PBEsol ΔSCF on r2SCAN geometries gives interstitial hydrogen next to a substitutional magnesium impurity at the indium site (H_i–Mg_In) in indium monophosphide (InP) (charge 0, atom: P with 1 Mg at 2.45 Å and 3 In at 2.54 to 2.55 Å, 2.4 Å from the defect) (remark: such values missed their lab check, which had only other elements; one k-point can split like atoms by about 0.3 eV) a P 2p binding energy shift with respect to the pristine bulk of -0.28 eV.